Simulation summary

[r2SCAN] HfVC (Pmn21): density ρ = 9.940 g/cc, nearest-neighbor distance averaged over all atoms = 2.103 Å, a-axis lattice constant = 3.116 Å, unit cell dimension b = 5.191 Å, c lattice constant = 4.988 Å, ⟨d_NN⟩ (V site, 3-fold coordination) = 2.034 Å
[HSE06] ordered Rb₀.₅K₀.₅IO₃ (Pm): computed band gap E_g = 3.97 eV
[LAK] Cd2Be2SSe3 (P3m1): CBM effective mass = 0.23 mₑ
[PET-OMat-S (machine-learned potential)] Ta₃CrMo₂ (P4/mmm): lowest zone-centre optic mode frequency (negative when imaginary) = 64.58 cm-1